Simulation summary

formula  space group  system  theory  remark  result
Si3H8* splitting into SiH3SiH2* and SiH3* on the (111) facet of C54-TiSi2, Si-terminated, with 10.3 CH3 per nm² preadsorbed  -  1.36 nm² cell  r2SCAN+rVV10//rev-vdW-DF2  the same calculation in rev-vdW-DF2 missed its lab check on clean surfaces' barriers; the layer has a lower arrangement that the search missed; the surface itself rearranges; may include a further rebuilding of the surface; only an estimate, as no saddle converged; it binds differently on the clean surface  ETS(covered) − ETS(clean), both relative to the gas phase 3.18 eV
glassy InGaZnO4  -  O atom (neighbours Ga at 1.84 Å (which has 4 O), Ga at 1.87 Å (3 O), Zn at 1.94 Å (5 O); 3.18 Å from the defect) at an O vacancy holding one H (charge 0; as H on metal; the missing O was bonded to 1 Ga and 3 Zn; nearest metals Zn at 1.7 Å, Zn at 1.9 Å, Ga at 2.1 Å, Zn at 2.2 Å and In at 3.4 Å)  LAK on r2SCAN geometries  a learned potential made the glass; it may ionize in a larger cell; this form is never the stable one in HSE06  l = 0 component of the spin population in the atom's PAW augmentation sphere 0.005 electrons; p-projected spin density integrated over the atomic PAW sphere 0.062 electrons
chlorinated α-Al2O3(0001), with 5.1 terminal Cl and 5.1 bridging OH per nm²  -  Hf atom (in C9H24HfN3; bonded to 3 N, and to 2 Cl and O of the surface) of the adsorbed product of the step O-H* + Hf(NEtMe)4 → O-Hf(NEtMe)3* + HNEtMe, coverage 0.73 per nm²  r2SCAN on r2SCAN+rVV10 geometries  the product may have lower forms  Hf Bader charge (ground state) 2.41 e; final-state Bader charge of Hf, including the core-hole charge 2.38 e; number of electrons gained by the adsorbate on core-hole formation from Bader analysis, which overestimates the charge transfer 0.44
polar orthorhombic (Pca21) ZrO2 with La on 12.5% of the cation sites and Mo on 6.25% of the cation sites  -  stress-free, one quasi-random Zr26La4Mo2O64 cell, uniform polarization reversal through the tetragonal structure  GGA-PBEsol  not checked against measurements; the tetragonal structure is distorted  E_reversed − E_initial (dopants fixed in place) -8.7 meV per formula unit; ½ΔP on switching, c-axis component 40.0 μC cm⁻²
tetragonal titanium aluminide (TiAl)  P4/mmm, #123  decohesion between adjacent (101) planes, L10 structure, cut between atomic planes 1.42 Å apart, with Ti and Al outermost on both sides  r²SCAN  r2SCAN probably overstates the clean faces' magnetism  traction at a rigid opening displacement of 1.05 Å 21.1 GPa; traction at a rigid opening displacement of 1.4 Å 16.4 GPa; traction at a rigid opening displacement of 1.9 Å 10.9 GPa; traction at a rigid opening displacement of 2.6 Å 4.87 GPa; traction at a rigid opening displacement of 3.6 Å 1.35 GPa
amorphous SiO2 surface with OSiMe3 and OH coverages of 2.1 and 2.1 nm⁻², respectively  -  etch step (*O)3Si(OH) + HF(g) + NH3(g) → (*O)2SiF(OH) + *OH + NH3(g) (HF breaking the Si-O back bond, with NH3 as the proton's relay), at the Si that starts bonded to O at 1.60, O at 1.61, O at 1.62 and O at 1.65 Å, whose 1.61 Å bond breaks, 1.45 nm² cell  RPBE//r2SCAN+rVV10  r2SCAN+rVV10 missed its lab check on barriers; a lower path may exist; a proton is already shared or passed in the adsorbed state; one patch of a glass that a learned potential made; one site of one small amorphous model  reaction barrier measured from the adsorbed initial state 1.43 eV
splitting of chemisorbed SiClI into adsorbed SiCl and an iodine adatom on Si-terminated Mo5Si3(110)  -  -  r2SCAN+rVV10//rev-vdW-DF2  the same calculation in rev-vdW-DF2 missed its lab check  Ea from the adsorbed reactant 0.32 eV
hydroxylated monoclinic ZrO2(-111), with 4.5 bridging OH per nm²  -  C atom (bonded to N and 3 C; one of 2 alike) of intact adsorbed SiH2(NHtBu)2, coverage 0.75 per nm²  HSE06 ΔSCF on r2SCAN+rVV10 geometries  its lab check passed, but had no case like this; a bond of the surface opens  binding energy Eb of the carbon 1s level with respect to the vacuum level of the surface without adsorbates (calibrated to one measured line) 290.69 eV
Ru(0001) with no preadsorbed species  -  band of the up-and-down vibration of H bonded to three Ru (the lower in wavenumber of 2 such; one mode per cell) at the reacting site after the step SiH2* → SiH* + H* (earlier: SiH4 dissociates at its bond to H, then the fragment gives H to the face), 1.0 nm² cell  rev-vdW-DF2  not checked against measurements; one H had left the Si atom beforehand, which the equation doesn't show; the product may have lower forms  infrared intensity per cell for polarization perpendicular to the surface 0.1 km/mol
wurtzite ZnO with yttrium substituted on 8.33% of cation sites and a compensating cation-vacancy concentration of 4.17% of cation sites  -  stress-free, one quasi-random Zn42Y4O48 cell, lowest unconstrained path found for polarization reversal in 48 formula units  HSE06 on r2SCAN+rVV10 geometries  -  computed energy gap (at the transition state) 2.67 eV
rutile TiO2 supercell (16 formula units) with 1 Sc substituting for Ti and 1 Cl for O  -  lowest arrangement found, stress-free, space group Cm, the ideal rutile cell's axes a ≤ b  DFT-LDA  not checked against measurements; the rutile cell can't hold a distortion that may lower it  unit cell parameter a 4.604 angstrom; unit-cell dimension b 4.604 angstrom; c-axis lattice constant 2.952 angstrom; volume per f.u. 31.26 Å^3; maximum deviation of the cell angles from 90° 2.0 deg
amorphous In-Ga oxide (In:Ga = 2:1)  -  In atom (with a share of the trapped electrons; neighbours O at 2.14, 2.15, 2.24, 2.37 and 2.50 Å; nearest metal In at 2.77 Å; 2.98 Å from the defect) at interstitial H (charge -1; as a hydroxyl; nearest metals Ga at 2.4 Å, In at 2.7 Å, In at 2.8 Å, Ga at 2.8 Å and In at 3.0 Å)  r2SCAN ΔSCF  not checked against measurements; a learned potential made the glass; it may ionize in a larger cell; metals trap two of the electrons, and in HSE06 such forms are almost never as stable as charge +1; without the cell's charged background, about 0.2 eV higher per unit of positive charge  ΔBE(In 3d) relative to the In mean in the defect-free film -0.51 eV
extra Ir atom in OSG (SiCOH) in which one quarter of the bridges are CH2  -  charge 0, mean over cells' lowest sites  r²SCAN  not checked against measurements; the glass is a bond-switching model  E_sol (ref. bulk Ir) 3.63 eV; E_sol vs. isolated Ir atom -3.47 eV
film of HfO2 on SiO2-covered Si(110)  -  O atom (bonded to 4 Hf at 2.11 to 2.66 Å; 2.2 Å from the defect's centre; 1.7 Å into the amorphous HfO2 from the SiO2/HfO2 interface nearest the channel's upper face) at an O vacancy (charge +2; 3.5 Å into the amorphous HfO2 from the SiO2/HfO2 interface nearest the channel's upper face) in a stack  HSE06 ΔSCF  atoms' shifts narrowly missed their lab check; one small model of the interface; includes a wider rearrangement of the stack; atoms move off their sites; the defect has rebonded away from its first site; includes this model's interface dipole  O 1s binding energy shift with respect to the average peak position within the amorphous SiO2 on top of the channel without the defect -0.79 eV
HfS2 (P-3m1) with P on 1.04% of the S sites (3.1×10²⁰ cm⁻³)  -  bulk layered crystal, periodic array of neutral dopants, at the undoped r2SCAN+rVV10 lattice, no spin-orbit coupling  LAK on r2SCAN+rVV10 geometries  not checked against measurements  computed mean energy of the minority-spin P p level in the gap above the valence band edge 0.65 eV; computed lower band edge of the minority-spin P p defect band within the gap, above EV 0.63 eV; computed top of the minority-spin P p level in the gap above the valence band edge 0.67 eV; occupation of the minority-spin P p level in the band gap 0.0 %; P-projected weight of the minority-spin P p level within the bandgap 35 %
Si–N bond-breaking reaction between H3PO4 and SiF2-NH in the Si3N4 model ring SiF2NH(SiH2NH) under aqueous conditions  -  3 further explicit waters, etchant at 1 mol/L, associative path  ωB97M-V/SMD//B3LYP-D4  this method missed its lab check; the change with temperature is unreliable; ωB97M-V's Si-N barriers are far below those from measured etch rates  largest free energy barrier at 80 °C measured from the reactants or any preceding minimum 44.9 kJ mol⁻¹; log10 of the Eyring rate constant per bond (s⁻¹) at 80 °C and 1 M etchant 6.2; largest free energy barrier at 160 °C measured from the reactants or any preceding minimum 62.0 kJ mol⁻¹; log10 of the Eyring rate constant per bond (s⁻¹) at 160 °C and 1 M etchant 5.5